Computed values

| formula | theory | Rh-C distance in the transition state (breaking bond) [Å] | magnitude of the transition state's imaginary frequency (rigid slab) [cm-1] | net Bader charge on the adsorbate in the transition state [e] | zero-point correction to the forward barrier [eV] |
|---|---|---|---|---|---|
| dissociation of adsorbed Rh(CO) into Rh* and CO* on Rh(100) | rev-vdW-DF2 | 2.56 | 98 | -0.16 | 0.00 |